Computed values

r2SCAN meta-GGA run on Sm2Pd2In in P4/mbm finished: plasma energy = 3.8 eV, root mean square Fermi speed = 0.47 ×10⁶ m/s, states of both spins at Fermi level = 0.57 per eV per atom, electron phonon coupling lambda = 0.48, transport electron phonon coupling = 0.50, phonon energy below which half of the transport coupling lies = 9.6 meV
r²SCAN+SOC run on WO₃ in No. 62 (remark: The undoped crystal's own electrons and holes change the coefficient by 10 μV/K or more up to 10¹⁹ per cm³ at 900 K, and the second set's often at heavier doping and lower temperature too. Those values hang on the gap, and on giving electrons and holes the same relaxation time. r2SCAN usually makes a gap too narrow. HSE06 gives these bands a gap of 1.95 eV) finished: undoped conductivity over relaxation time (900 K) = 0.025 ×10¹⁸ per Ω m s